| Formula | Symmetry | Theory | Elastic constant C44 [GPa] | Poisson's ratio (Hill average) | Longitudinal speed of sound in a polycrystal [km/s] | Transverse speed of sound in a polycrystal [km/s] | Elastic Debye temperature [K] |
|---|---|---|---|---|---|---|---|
| ZrNb3C2P2 | P3m1 | PET-MAD-S 1.6 (machine-learned potential) | 161.9 | 0.238 | 7.263 | 4.258 | 581.3 |
| Lu2ZnTiO6 | R-3 | SevenNet-0 (machine-learned potential) | 48.08 | 0.308 | 5.046 | 2.658 | 386.7 |